Computed values

amorphous In-Zn oxide (In:Zn = 1:2), In atom (bonded to 6 O; 3.86 Å from the defect) at interstitial H (charge -1; as H on metal; nearest metals Zn at 1.5 Å, In at 2.2 Å, Zn at 2.5 Å, In at 2.6 Å and Zn at 2.8 Å) / HSE06 on r²SCAN geometries (remark: such values missed their lab check, which had only other elements; a learned potential made the glass; usually not the lowest form at this charge; includes a lasting rearrangement of the glass) / quadrupole coupling C_Q of ¹¹⁵In: 148 MHz
a-InGaZnO4 at a low density of 5.24 g/cm³, In atom (bonded to 5 O; 2.55 Å from the defect) at an O vacancy holding two H (charge +2; as one H on metal and a hydroxyl; the missing O was bonded to 2 Ga and 1 Zn; nearest metals Ga at 1.8 Å, Zn at 2.0 Å, Ga at 2.7 Å, Zn at 3.1 Å and Zn at 3.6 Å) / r2SCAN (remark: such values missed their lab check, which had only other elements; a learned potential made the glass) / quadrupole coupling C_Q of ¹¹⁵In: 273 MHz / field-gradient asymmetry η: 0.36
amorphous In-Zn-O with In:Zn = 2:1, In atom (bonded to 7 O; to 5 O without the defect; 2.31 Å from the defect) at interstitial H (charge -1; as a hydroxyl; nearest metals In at 2.3 Å, Zn at 2.3 Å, In at 2.4 Å, In at 2.5 Å and In at 2.9 Å) / HSE06 on r²SCAN geometries (remark: such values missed their lab check, which had only other elements; a learned potential made the glass; it may ionize in a larger cell; metals trap two of the electrons, and in HSE06 such forms are almost never as stable as charge +1; includes a lasting rearrangement of the glass) / quadrupole coupling C_Q of ¹¹⁵In: -307 MHz
amorphous In-Ga-O with In:Ga = 3:1, In atom (bonded to 4 O at 1.98 to 2.12 Å), defect-free, quenched sample 2 / HSE06 on r²SCAN geometries (remark: such values missed their lab check, which had only other elements; a learned potential made the glass) / quadrupole coupling C_Q of ¹¹⁵In: -350 MHz
non-crystalline In–Ga–Zn oxide with [In]:[Ga]:[Zn] = 2:1:2, In atom (bonded to 6 O at 2.08 to 2.45 Å), defect-free, quenched sample 1 / r2SCAN (remark: such values missed their lab check, which had only other elements; a learned potential made the glass) / quadrupole coupling C_Q of ¹¹⁵In: 199 MHz / field-gradient asymmetry η: 0.84
non-crystalline In–Ga–Zn oxide with [In]:[Ga]:[Zn] = 2:1:1, In atom (bonded to 5 O and 1 H; to 6 O without the defect; 2.12 Å from the defect) at an O vacancy holding one H (charge +1; as H on metal; the missing O was bonded to 2 In and 2 Zn; nearest metals Zn at 2.0 Å, In at 2.2 Å, In at 2.2 Å, Zn at 2.5 Å and Zn at 3.5 Å) / r2SCAN (remark: such values missed their lab check, which had only other elements; a learned potential made the glass) / quadrupole coupling C_Q of ¹¹⁵In: -104 MHz / field-gradient asymmetry η: 0.16
amorphous In-Ga-O with In:Ga = 2:1, In atom (bonded to 6 O; 2.38 Å from the defect) at interstitial H (charge -1; as a hydroxyl; nearest metals In at 2.4 Å, In at 2.6 Å, In at 2.7 Å, In at 2.8 Å and Ga at 3.1 Å) / LAK on r²SCAN geometries (remark: such values missed their lab check, which had only other elements; a learned potential made the glass; metals trap two of the electrons, and in HSE06 such forms are almost never as stable as charge +1) / quadrupole coupling C_Q of ¹¹⁵In: 91 MHz
amorphous In2O3, In atom (bonded to 6 O at 2.11 to 2.30 Å), defect-free, quenched sample 3 / r²SCAN with semicore states (remark: such values missed their lab check, which had only other elements; a learned potential made the glass; the sign means little, as η is near 1) / quadrupole coupling C_Q of ¹¹⁵In: -167 MHz
non-crystalline In–Ga–Zn oxide with [In]:[Ga]:[Zn] = 4:1:1, In atom (bonded to 5 O; 3.08 Å from the defect) at an O vacancy holding two H (charge 0; as two H on metals; the missing O was bonded to 3 In and 1 Ga; nearest metals In at 2.2 Å, In at 2.2 Å, In at 2.2 Å, Ga at 2.3 Å and In at 3.1 Å) / r2SCAN (remark: such values missed their lab check, which had only other elements; a learned potential made the glass) / quadrupole coupling C_Q of ¹¹⁵In: -114 MHz / field-gradient asymmetry η: 0.14
non-crystalline In–Ga–Zn oxide with [In]:[Ga]:[Zn] = 1:2:1, In atom (bonded to 6 O; 3.18 Å from the defect) at an O vacancy holding one H (charge -1; as H on metal; the missing O was bonded to 1 In, 2 Ga and 1 Zn; nearest metals Ga at 1.8 Å, In at 2.0 Å, In at 2.2 Å, Zn at 2.5 Å and In at 3.2 Å) / LAK on r²SCAN geometries (remark: such values missed their lab check, which had only other elements; a learned potential made the glass; the structure isn't a minimum in HSE06; metals trap two of the electrons, and in HSE06 such forms are almost never as stable as charge +1) / quadrupole coupling C_Q of ¹¹⁵In: -262 MHz
amorphous In-Zn-O with In:Zn = 5:1, In atom (bonded to 6 O at 2.14 to 2.31 Å), defect-free, quenched sample 2 / r2SCAN (remark: such values missed their lab check, which had only other elements; a learned potential made the glass; the sign means little, as η is near 1) / quadrupole coupling C_Q of ¹¹⁵In: -178 MHz / field-gradient asymmetry η: 0.97
non-crystalline In–Ga–Zn oxide with [In]:[Ga]:[Zn] = 10:1:1, In atom (bonded to 6 O at 2.05 to 2.32 Å), defect-free, quenched sample 1 / r2SCAN (remark: such values missed their lab check, which had only other elements; a learned potential made the glass) / quadrupole coupling C_Q of ¹¹⁵In: -182 MHz / field-gradient asymmetry η: 0.86
amorphous In-Ga-Zn oxide (In:Ga:Zn = 3:1:2), In atom (bonded to 6 O; 3.56 Å from the defect) at an O vacancy holding one H (charge +1; as H on metal; the missing O was bonded to 2 In, 1 Ga and 1 Zn; nearest metals Zn at 2.0 Å, In at 2.1 Å, Ga at 2.3 Å, In at 2.5 Å and Zn at 3.2 Å) / LAK on r²SCAN geometries (remark: such values missed their lab check, which had only other elements; a learned potential made the glass) / quadrupole coupling C_Q of ¹¹⁵In: -111 MHz
non-crystalline In–Ga–Zn oxide with [In]:[Ga]:[Zn] = 3:1:1, In atom (bonded to 6 O at 2.12 to 2.27 Å), defect-free, quenched sample 2 / r²SCAN with semicore states (remark: such values missed their lab check, which had only other elements; a learned potential made the glass) / quadrupole coupling C_Q of ¹¹⁵In: -138 MHz